{"compound": "SiMe4 adsorbed on bare α-quartz SiO2(0001), closed by siloxane bridges", "system": "associative (non-dissociative) adsorption at 0.70 nm⁻²", "method": "r²SCAN+rVV10", "remark": "not checked against measurements", "adsorption energy (negative if bound) [eV]": -0.29}